BiSbO₃(100) surface (space group Pnnm), Bi termination above Sb; r²SCAN+rVV10; outer atoms move out from slab middle (Bi): 0.00 Å
GdFe₂Si₂(103) surface (space group I4/mmm), Fe termination above Si; r²SCAN; outer atoms move out from slab middle (Fe): -0.35 Å
Ba₂Nb₆O₁₅(TeO₃)₂(001) surface (space group C2/m), half a plane of O termination above Ba; r²SCAN; outer atoms move out from slab middle (O): -0.14 Å
zircon-type calcium chromate(101) surface, Ca termination above 2 O; r²SCAN; outer atoms move out from slab middle (Ca): -0.33 Å
CsNaMoO₄·2H₂O(001) surface (space group P2₁2₁2₁), O termination above O and H; r²SCAN; outer atoms move out from slab middle (O): -0.21 Å
SrAg₅(101̄1) surface (space group P6/mmm), half a plane of Ag termination above Ag and SrAg₂; r²SCAN; outer atoms move out from slab middle (Ag): -0.19 Å
LiSrP(101̄1) surface (space group P6₃/mmc), half a plane of Sr termination above Li; r²SCAN; outer atoms move out from slab middle (Sr): -0.32 Å
columbite-type magnesium metavanadate(100) surface, O termination above V; r²SCAN; outer atoms move out from slab middle (O): -0.09 Å